Computed values

1. bare Ru(0001), band of the rock of CH3 bonded to C (the highest in wavenumber of 4 such; one mode per cell) at the reacting site after the step AlMe2(OiPr) → AlMe(OiPr)* + Me*, 1.0 nm² cell: r²SCAN+rVV10 (remark: not checked against measurements; the product may have lower forms) out-of-plane IR intensity per cell 1.6 km/mol
2. otherwise hydrogen-terminated Si(110) surface, band of the antisymmetric C-H stretch of CH3 bonded to Si (2 modes per cell) at the reacting site after the step SiH3CH3(g) → SiH2CH3* + H* (at two bonded surface atoms (bare Ge and bare Ge)), 1.3 nm² surface cell: r²SCAN+rVV10 (remark: not checked against measurements; the product may have lower forms) out-of-plane IR intensity per cell 2.4 km/mol
3. InGaZnO4 (amorphous, surface OH: 6.9 nm⁻²), band of the W-F stretch of F bonded to W (mixed with the bend of OH bonded to two Zn; the lower in wavenumber of 2 such; one mode per cell) at the reacting site before the step O-H* + O-WF5* → (O)2WF4* + HF (earlier: WF6 binds at O-H and loses F as HF), 1.2 nm² surface cell: r²SCAN+rVV10 (remark: not checked against measurements; one small patch, and a learned potential made the glass) out-of-plane IR intensity per cell 5.8 km/mol
4. β-Si3N4(0001) with 6.0 NH2 and 6.0 NH per nm², band of the scissor of NH2 bonded to Si (one mode per cell) at the reacting site after the step N-HfCl2(NH2)* + NH3 → N-HfCl(NH2)2* + HCl (earlier: HfCl4 binds at N-H and loses Cl as HCl, then NH3 replaces the grafted group's Cl with NH2, releasing HCl), 1.5 nm² cell: r²SCAN+rVV10 (remark: not checked against measurements; the product may have lower forms) out-of-plane IR intensity per cell 22 km/mol
5. clean Mo(110), band of the W-F stretch of F bonded to W (one mode per cell) at the reacting site before the step WF4* → WF3* + F* (earlier: WF6 dissociates at its bond to F, then the fragment gives F to the face), 1.1 nm² surface cell: DFT-PBEsol (remark: not checked against measurements) out-of-plane IR intensity per cell 37 km/mol
6. hydroxylated monoclinic HfO2(-111), with 2.3 terminal OH and 2.3 bridging OH per nm², band of the antisymmetric Hf-O stretch of O bonded to four Hf (mixed with the Hf-O stretch of OH bonded to two Hf; one mode per cell) at the reacting site after the step O-HfCl3* + H2O → O-HfCl2(OH)* + HCl (earlier: HfCl4 binds at O-H and loses Cl as HCl), 1.3 nm² cell: rev-vdW-DF2 (remark: not checked against measurements; the product may have lower forms; less sure, as it couples to atoms that were held) out-of-plane IR intensity per cell 0.1 km/mol
7. SiO2 (amorphous, surface OH: 4.1 nm⁻²), band of the antisymmetric deformation of CH3 bonded to C (mixed with the antisymmetric deformation of CH3 bonded to N; scissor of CH2 bonded to C and N; 5 modes per cell) at the reacting site before the step (O)2Hf(NEtMe)2* + H2O → (O)2Hf(NEtMe)(OH)* + HNEtMe (earlier: Hf(NEtMe)4 binds at O-H and loses NEtMe as HNEtMe, then the grafted group loses NEtMe as HNEtMe to another O-H), 1.5 nm² surface cell: DFT-PBEsol (remark: not checked against measurements; one small patch, and a learned potential made the glass) out-of-plane IR intensity per cell 2.5 km/mol
8. hydroxylated α-Al2O3(0001) slab bearing 15.3 bridging OH per square nanometer of surface, band of the bend of OH bonded to two Al (the 2nd highest in wavenumber of 3 such; one mode per cell) at the reacting site after the step O-H* + (O)2HfCl2* → (O)3HfCl* + HCl (earlier: HfCl4 binds at O-H and loses Cl as HCl, then the grafted group loses Cl as HCl to another O-H), 1.4 nm² surface cell: DFT-PBEsol (remark: not checked against measurements; the product may have lower forms) out-of-plane IR intensity per cell 3.4 km/mol
9. hydroxylated hexagonal La2O3(0001), with 10.0 OH per nm², band of the O-H stretch of weakly hydrogen-bonded OH bonded to three La (the lower in wavenumber of 2 such; one mode per cell) at the reacting site before the step O-H* + O-HfCl3* → (O)2HfCl2* + HCl (earlier: HfCl4 binds at O-H and loses Cl as HCl), 1.2 nm² cell: DFT-PBEsol (remark: not checked against measurements; one of several forms of this termination) out-of-plane IR intensity per cell 39 km/mol